- product complex of the gas-phase ligand exchange Co(tmeda)Cl2 + SiH2I2 → Co(tmeda)ClI + SiH2ClI, quartet; tmeda: tetramethylethylenediamine: ωB97X-D3(BJ) Co–Cl distance (bond broken in the reaction) 3.61 angstrom, Mayer bond order of the reaction's scissile Co–Cl bond 0.03, Si–I distance (bond broken in the reaction) 4.27 angstrom, Mayer bond order of the reaction's scissile Si–I bond 0.00, distance between the Co and I atoms that become bonded in the reaction 2.54 angstrom, Co–I Mayer BO (bond made in the reaction) 0.91